| Formula | Space group | System | Functional | Remark | Result |
|---|---|---|---|---|---|
| TiAl | P4/mmm | O trapped at a vacancy of Al, O next to 1 Al and 4 Ti, one Ti atom moved from its own site to a site of Al, including the vacancy's formation, O taken from H2O with release of H2, removed Al referred to the pure element | PBEsol on rescaled r2SCAN geometries | not checked against measurements; run without spin, though r2SCAN would give the crystal moments | dissolution energy neglecting zero-point vibrations 0.40 eV; zero-point-corrected dissolution energy (zero-point term from r²SCAN) 0.17 eV |
| monoclinic CuF2 | P21/c, No. 14 | - | optB88-vdW//rev-vdW-DF2 | not checked against measurements; open d shells are described poorly without a U | heat of formation at 298 K from solid copper and F2 gas at 1 bar, with harmonic phonons -1.663 eV/atom |
| Zn vacancy with 2 added H near the amorphous Al2O3/amorphous InGaZn4O7 interface | - | 2.4 Å into the amorphous InGaZn4O7 from interface 1 | HSE06 | one site in one model; the glass itself may hold the carrier; this method missed its lab check | (+1/0) charge transition level above the a-InGaZn4O7 VBM 0.29 eV |
| the aqueous equilibrium [Pb(H2O)6]²⁺ + C2H4O7P2⁴⁻ ⇌ [Pb(C2H4O7P2)(H2O)]²⁻ + 5 H2O | - | ligand, in any protonation state: 1-hydroxyethane-1,1-diphosphonate | r2SCAN-D4/SMD//B3LYP-D4 with no outer waters | the same calculation in ωB97M-V/SMD missed its lab check; the method's mean absolute error on like measurements is 8.8 log units | log10 of the stability constant at 25 °C 33.5 |
| an isolated pair of neutral Ti and Nb atoms | - | lowest electronic state found, spin-unrestricted | scalar-relativistic r2SCAN | - | net unpaired electron count at an internuclear distance of 1.2 Å 1; net unpaired electron count at an internuclear distance of 1.3 Å 1; net unpaired electron count at an internuclear distance of 1.4 Å 1; net unpaired electron count at an internuclear distance of 1.5 Å 1; net unpaired electron count at an internuclear distance of 1.8 Å 3; net unpaired electron count at an internuclear distance of 2 Å 3 |
| gas-phase reaction SiMe(NMe2)3 + NH3 → SiMe(NH2)(NMe2)2 + HNMe2 | - | - | ωB97M-V//PBE0-D3(BJ) | not checked against measurements | reaction enthalpy at 298 K 6.0 kJ mol⁻¹; G(products) − G(reactants) at 298 K and 1 bar -3 kJ mol⁻¹; G(products) − G(reactants) at 500 K and 1 bar -10 kJ mol⁻¹; G(products) − G(reactants) at 700 K and 1 bar -18 kJ mol⁻¹ |
| O vacancy near the interface of m-HfO2(001) on a-SiO2 | - | 0.5 Å into the monoclinic HfO2 from interface 2, at a site bonded to 2 Hf + 1 Si, Fermi level at the VBM of monoclinic HfO2, against O2 molecules | HSE06 | one site in one model; includes a wider rearrangement of the stack; not checked against measurements | formation energy for a defect charge of +2 -0.52 eV; formation energy for a defect charge of +1 2.68 eV |
| amorphous In-Ga-Zn oxide (In:Ga:Zn = 3:1:1) | - | In atom (bonded to 6 O; 3.39 Å from the defect) at an O vacancy (charge 0; the missing O was bonded to 1 In and 2 Ga; nearest metals Ga at 1.6 Å, In at 1.7 Å, Ga at 2.4 Å, Zn at 2.6 Å and In at 3.4 Å) | LAK on r2SCAN geometries | such values missed their lab check, which had only other elements; a learned potential made the glass | QCC C_Q for In-115 167 MHz |
| a free-standing (001) film of 2 cation layers cut from monoclinic (P21/c) ZrO2 | - | with 2 × (O replaced by 2 F) on each face per 27 Å² cell | PBEsol on r2SCAN+rVV10 geometries | not checked against measurements | γ_surf (mean of both faces, relative to the crystal and free HF and H2O at 0 K) -0.93 J/m^2; E_form referenced to monoclinic P21/c bulk and free molecular HF and H2O at 0 K -780.1 meV per cation; ΔE_rxn per O exchanged for 2 F (clean-slab reference, HF consumed, H2O formed, negative if favored) -2.227 eV; magnitude of the vacuum potential step across the slab 0.00 eV |
| strained Si(001)-2x1:Cl (−3.0% in-plane, negative for compression) | - | reaction SiH4(g) + Cl* → H* + SiH3Cl(g) (exchange with a surface group; the two bonds swap partners) at a surface Si atom, 2.22 nm² cell | r2SCAN+rVV10 | - | H–Si distance for the bond formed in the reaction, in the product 1.49 Å |
| the reaction SiCl3* → SiCl2* + Cl* on Mo(110) | - | - | harmonic transition-state theory on r2SCAN+rVV10//rev-vdW-DF2 | the same calculation in rev-vdW-DF2 missed its lab check on barriers; the saddle is mainly another motion than the bond's breaking | log10 of the forward rate constant in s⁻¹ at 200 °C 12.2; log10 of the forward rate constant in s⁻¹ at 300 °C 12.2; log10 of the forward rate constant in s⁻¹ at 400 °C 12.2; log10 of the reverse rate constant in s⁻¹ at 300 °C, per site at unit coverages 3.6 |
| dissociative electron attachment to gas-phase WO2Cl2 yielding O⁻ and WOCl2 | - | - | PBE0-D3(BJ)//ωB97X-D3(BJ) | not checked against measurements; a ground state's spin is unsure | E_th (thermochemical, 0 K) 5.53 eV |
| MgCl2 (10-14) | - | reaction Mg(C2H5)* + Cl* + C2H6(g) → Mg(C2H5)2* + HCl(g) at a top Mg atom (originally bonded to 5 Cl), 1.56 nm² cell | rev-vdW-DF2//r2SCAN+rVV10 | not checked against measurements | ligand uptake energy (negative = exothermic) 2.84 eV |
| abstraction reaction MoO2I2 + SiH3 → MoO2I + SiH3I in the gas phase | - | - | r2SCAN-D4//ωB97X-D3(BJ) | the same calculation in ωB97M-V missed its lab check on transition metals' reaction enthalpies | enthalpy of reaction at 298 K -3.5 kJ mol⁻¹ |
| gas-phase dissociative ionization e⁻ + InMe2Et → InMeEt⁺ + CH3 + 2 e⁻ | - | - | CCSD(T)//ωB97X-D3(BJ) | not checked against measurements | E_th (thermochemical, 0 K) 8.47 eV |
| reaction Zr(CH3)Cp2* → Zr(CH3)(Cp)* + (Cp)* on Si-terminated ZrSi2(021) (axes c < a < b) | - | - | RPBE//rev-vdW-DF2 | this method puts whole depositions too far uphill | Δ_rE for separately adsorbed species -0.19 eV |